Compound, Symmetry, Case, Functional, Remark, Result
Sc₃RhGaAl₂Ge₂, No. 38, -, SevenNet-0 (machine-learned potential), -, bulk modulus K 93 GPa
Ca2Ni3P4, P-4m2, "neutral Ni-on-P antisite (5-fold site), 36-atom cell, from the pure elements", DFT-LDA, doubtful: it includes the strain energy of another functional's geometry, defect formation energy 2.21 eV
U₂Co₂Sn(100), No. 127, t_film = 7.2 Å, PBEsol+SOC, -, E_surf 1.92 J/m^2
SnGeSi₁₀, No. 156, "As at the Si position (site 9 of 10), 1 in every 40 substituted", GGA-PBEsol, -, substitutional energy 0.45 eV
NbMo₂(110), No. 139, t_film = 6.7 Å, HISS, -, density of states within about 0.2 eV of the Fermi energy 0.774 states/eV per atom
In2Al4As3Sb3, Cm, -, PET-OMat-S (machine-learned potential), -, E_form -0.23 eV per atom
CuAu₅Sn₄(110), No. 79, t_film = 5.9 Å, HSE, doubtful, density of states within about 0.2 eV of the Fermi energy 0.327 states/eV per atom
ScGa₃Al₃N₇, No. 8, "Cd at the Al position (site 2 of 3), 1 in every 9 substituted", GGA-PBEsol, -, substitutional energy 5.47 eV
Pt₃Sn(0001), No. 194, t_film = 4.6 Å, HSE, -, calculated Eg 0.00 eV
AuSe6Br2, P-1, -, HISS, "doubtful: the average over energy may be far from the value at the Fermi level itself, and can even change the other way", density of states within about 0.4 eV of the Fermi energy 0.283 states/eV per atom
Rb₂NbCl₆(111), No. 225, t_film = 5.7 Å, r²SCAN+SOC, -, density of states within about 0.2 eV of the Fermi energy 1.229 states/eV per atom
Y₂MnS₄, No. 36, "neutral Y monovacancy (7-fold site), simulation box of 28 atoms", LC-ωPBE, not the ground state; doubtful, calculated largest energy gap near the Fermi level 3.844 eV
Bi₂Al₄O₉, No. 55, "Ge at the O position (site 3 of 4), 1 in every 18 substituted", DFT-LDA, doubtful: it includes the strain energy of another functional's geometry, substitutional energy 9.61 eV
Fe2PtNi, I4/mmm, "neutral Fe vacancy, 32-atom cell", GGA-PBEsol, doubtful, total magnetic moment per cell 48.57 μB
RuSn₄, No. 68, -, r²SCAN, doubtful: this method may have relaxed the cell to another structure than the given one, volume per atom 24.1 Å^3/atom
La₄Ni₃O₈, No. 139, "Cl at the Ni position (site 2 of 2), 1 in every 6 substituted", HSE, -, total magnetic moment per cell 3 μB; largest on-site spin moment 1.575 μB
elpasolite Rb₂NaVF₆, -, "neutral Rb monovacancy, simulation box of 30 atoms", r²SCAN, -, density of states within about 0.4 eV of the Fermi energy 0.268 states/eV per atom; spin polarization near the Fermi level 100 %; total magnetic moment per cell 5 μB; largest on-site spin moment 1.663 μB
Y₄AgZn(110), No. 123, t_film = 10.0 Å, WC, -, density of states within about 0.2 eV of the Fermi energy 1.365 states/eV per atom
Ti₅Zn₂Al(100), No. 139, t_film = 4.0 Å, HSE, -, vacuum work function 3.72 eV
Zr₂ZnIn(100), No. 139, t_film = 8.7 Å, r²SCAN, -, vacuum work function 3.84 eV
Rh₅Pt₂(100), No. 139, t_film = 4.0 Å, r²SCAN, -, calculated Eg 0.00 eV
In₂Se, No. 12, "Tl at the In position (next to 4 In and 2 Se), 1 in every 16 substituted", HSE03, -, density of states within about 0.4 eV of the Fermi energy 0.157 states/eV per atom
Ba₂CdBi₂, No. 36, -, GGA-PBEsol, without LO-TO splitting, highest-frequency Γ mode without LO–TO splitting 119 1/cm
SrNi₂Si(100), No. 59, t_film = 6.0 Å, HSE12s, -, density of states within about 0.2 eV of the Fermi energy 0.514 states/eV per atom